When the recoil ejection of AlF from the surface of (110)-oriented aluminum with 13.3 × 10¹⁴ fluorine atoms/cm² added to its bare surface (whole-group outward normal kick of AlF (shared ligands counted), surface bonds 1 Al-Al + 5 Al-F + 1 F-Al, Al depth 2.37 Å below the highest atom, 0.90 nm² cell at 0 K) is calculated with r2SCAN, the mean partial charge from Bader analysis on the aluminum attached to it before momentum transfer is 2.54 e and the mean partial charge from Bader analysis on the fluorine attached to it before momentum transfer is -0.90 e.